{"compound": "CuAgAl₂Te₄ (copper silver aluminum telluride)", "space_group": "P1, no. 1", "system": "+2% biaxial strain in the (001) plane", "method": "DFT-PBEsol", "strain-induced change in total energy [meV atom⁻¹]": 5.851, "mean biaxial stress (tension positive) [GPa]": 1.647}
{"compound": "Ag-Cd compound Ag₃Cd", "space_group": "Pm-3m, no. 221", "system": "on the lattice of Ag3In", "method": "DFT-HSE06", "DOS within ~0.2 eV of EF [states/eV per atom]": 0.224}
{"compound": "Cu₂ZnPbSe₄ (copper zinc lead selenide)", "space_group": "I-42m, no. 121", "method": "SCAN+rVV10", "remark": "doubtful: it includes the strain energy of another functional's geometry", "formation enthalpy [eV atom⁻¹]": -0.3}
{"compound": "layered hexagonal MgMoN₂", "method": "DFT-r2SCAN", "me* [m₀]": 0.61}